Mg_5/SiO2(101) (α-cristobalite, 2.4 OSiMe3 nm⁻², 2.4 OH nm⁻²), lowest-energy isomer identified, without surface reaction by r²SCAN+rVV10 (remark: this method missed its lab check; may include a change of the surface itself; an atom lies within the surface; rests on an intact structure that is metastable against reacting with the surface) -> formation energy per atom with respect to bulk metal 1.25 eV, cohesive energy per atom of the adsorbed cluster, including its bonding to the surface, vs. free atoms (positive = bound) 0.56 eV, energy to split into supported clusters of 3 and 2 atoms 1.11 eV